DFT results

A Ge substitutional on Si (GeSi) (7-fold site) in rhombohedral AuPd2Si4 in R-3m (1 out of 28) was studied in DFT (PBEsol), where its N(E) within ~0.4 eV of EF equals 0.308 states/eV per atom.
Within rev-vdW-DF2, monoclinic MnNiS4 in C2/m is found to have a N(E) within ~0.4 eV of EF of 0.462 states/eV per atom, a spin polarisation in the vicinity of the Fermi level of -23.06 % and a maximum local spin moment of 2.506 Bohr magnetons.
A Ta substitutional on Sc (TaSc) in orthorhombic Ga8RhSc2 in Cmmm (1 out of 6) was studied in DFT (PBEsol), where its N(E) within ~0.4 eV of EF equals 0.335 states/eV per atom.
Within HSE12, a neutral Pd vacancy (VPd) in hexagonal HfPdSn in P6_3mc (36-atom host supercell) is found to have a N(E) within ~0.4 eV of EF of 0.160 states/eV per atom.
Within MS-PBEl, a Sc substitutional on Zr (ScZr) in rhombohedral Hf2N4NbZr in R-3m (1 out of 4) (remark: doubtful) is found to have a N(E) within ~0.4 eV of EF of 0.342 states/eV per atom.
A neutral Pt vacancy (VPt) (next to 4 Nb and 8 Pt) in tetragonal NbPd2Pt5 in I4/mmm (32-atom host supercell) was studied in r2SCAN+SOC, where its N(E) within ~0.4 eV of EF equals 0.738 states/eV per atom.
Within r2SCAN meta-GGA, a neutral C interstitial in La4IrPdTe2 in P2/m (32-atom cell) is found to have a N(E) within ~0.4 eV of EF of 0.558 states/eV per atom.
Within r2SCAN meta-GGA, a neutral Pt-on-Ge antisite defect (PtGe) in trigonal Ge2PtZr6 in P31m (27-atom host supercell) is found to have a N(E) within ~0.4 eV of EF of 0.915 states/eV per atom.
Within r2SCAN meta-GGA, V substituting for Ta in TaNb2AlB8 in P6/mmm (1 in 4) is found to have a N(E) within ~0.4 eV of EF of 0.259 states/eV per atom.
rhombohedral GeLa8S3Se4 in R-3m was studied in HSE06 hybrid DFT, where its N(E) within ~0.4 eV of EF equals 0.367 states/eV per atom, its modulus of rigidity (Hill average) equals 41.50 GPa, its Young's modulus E in the Hill approximation equals 105.0 GPa, its elastic modulus C11 equals 127.9 GPa, its elastic modulus C12 equals 39.35 GPa and its elastic modulus C13 equals 57.36 GPa.
Within r2SCAN meta-GGA, a neutral S vacancy (VS) (site 3 of 7) in monoclinic Mo3S7SeTi in Pm (24-atom host supercell) is found to have a N(E) within ~0.4 eV of EF of 0.209 states/eV per atom.
tetragonal NiPtRh2 in P4/mmm was studied in r2SCAN meta-GGA, where its N(E) within ~0.4 eV of EF equals 1.141 states/eV per atom, its spin polarisation in the vicinity of the Fermi level equals -34.03 % and its maximum local spin moment equals 1.020 Bohr magnetons.
A Sn substitutional on In (SnIn) in tetragonal Ag2AlInPd2Zr2 in P-4m2 (1 out of 4) was studied in HSE12s, where its N(E) within ~0.4 eV of EF equals 0.299 states/eV per atom.
Within optPBE-vdW, Nb2Mo3 in R-3m is found to have a N(E) within ~0.4 eV of EF of 0.591 states/eV per atom.
Neutral interstitial Se (Se(i)) in trigonal ordered Zr0.2Ti0.8Se2 in P-3m1 (45-atom host supercell) was studied in rVV10, where its N(E) within ~0.4 eV of EF equals 0.406 states/eV per atom.
Within SCAN, a neutral Sn-on-Mg antisite (next to 1 Ga, 10 Mg and 1 Sn) in Mg14GaSn in P-6m2 (32-atom cell) is found to have a N(E) within ~0.4 eV of EF of 0.396 states/eV per atom.
tetragonal AgAuBaMg2 in I4mm was studied in rev-vdW-DF2, where its N(E) within ~0.4 eV of EF equals 0.493 states/eV per atom.
Within r2SCAN meta-GGA, a Co substitutional on Ru (CoRu) (site 4 of 7) in trigonal Ir5Ru7 in P3m1 (14.3% Co-doped) is found to have a N(E) within ~0.4 eV of EF of 0.903 states/eV per atom, a spin polarisation in the vicinity of the Fermi level of 1.56 %, a total spin moment ms of the cell of 1.718 Bohr magnetons and a maximum local spin moment of 1.813 Bohr magnetons.
Within r2SCAN+rVV10, a neutral Ni vacancy (14-fold site) in Ru2CoNi2Al5 in P4mm (40-atom cell) is found to have a N(E) within ~0.4 eV of EF of 0.417 states/eV per atom.
Within DFT (PBEsol), rhombohedral Ge3La in R-3m is found to have a N(E) within ~0.4 eV of EF of 0.423 states/eV per atom.
A W substitutional on Pd (WPd) in B2 AlPd (1 out of 16) was studied in DFT (PBEsol), where its N(E) within ~0.4 eV of EF equals 0.356 states/eV per atom.
hexagonal Ga3Hf3Ta2 in P6_3/mcm was studied in r2SCAN meta-GGA, where its N(E) within ~0.4 eV of EF equals 0.493 states/eV per atom.
A neutral Se vacancy in TaMo3S7Se in P3m1 (48-atom cell) was studied in HSE06+D3(BJ), where its N(E) within ~0.4 eV of EF equals 0.179 states/eV per atom.
Within AM05, a neutral Ti vacancy (VTi) in orthorhombic N6NbTiW4 in Pmm2 (48-atom host supercell) is found to have a N(E) within ~0.4 eV of EF of 0.368 states/eV per atom.